Computed values

rhombohedral SSe₂TeZn₄ (R3m) by HSE06 => calculated smallest direct band-gap energy Eg,dir 1.33 eV, ρ 5.06 g/cc, energy above the convex hull of competing phases 40 meV per atom